{"formula": "W(110) (clean surface)", "case": "tricarbonyl(trimethylenemethane)ruthenium adsorbed on a full inhibitor layer of aniline (bound by aniline → C6H6N* + ½ H2; 2.0 per nm²), less one molecule per cell,, simulation cell cross-section 1.48 nm²", "xc": "r²SCAN+rVV10", "remark": "the adsorbed molecule has taken so much charge that it has all but reacted", "shortest ruthenium–tungsten distance, from the molecule to the surface [Å]": 2.75, "shortest carbon–tungsten distance, from the molecule to the surface [Å]": 2.10, "precursor Ru height above the top non-hydrogen atom of the undisturbed layer [Å]": -0.2, "total Bader charge of the adsorbed molecule [e]": -3.14}